Computed values

Calculations on a surface Al atom (bonded to 3 O, and to C of the adsorbate; 0.3 Å above the adsorbate-free surface's top heavy atom) beside intact adsorbed BMe3 on bare α-Al2O3(0001) (coverage 0.73 per nm²) with r2SCAN+rVV10 yield a shortest Al-O bond distance of 1.70 Å, a d_max(Al–O) of 1.77 Å and a surface–adsorbate Al–C bond length of 2.13 Å.